Simulation summary

[SOGGA] monoclinic Ga5AlP4Sb2 in Cm: average volume per atom = 22.6 Å^3/atom